First-principles data

We ran DFT-LDA on Ag3Al5 intermetallic (space group #8) (under biaxial strain of +2% in the (001) plane, other dimensions fixed) and found that its density of states within about 0.2 eV of the Fermi level is 0.289 states/eV per atom. When TiNi2Zn (space group P4/mmm) is calculated with DFT-LDA, the bulk modulus is 201 GPa. When RuNiPt6 (space group I4/mmm) is calculated with r2SCAN meta-GGA, the density is 18.96 g/cm³, the mean distance to the nearest neighbour is 2.684 Å, the lattice constant a is 3.850 Å, the lattice constant c is 15.71 Å and the mean distance from the Ru site to its 12 nearest neighbours is 2.688 Å. When VPt2S6 (space group P-3m1) (at 2 GPa) is calculated with rev-vdW-DF2+SOC, the net magnetic moment is 0.1 μB per atom.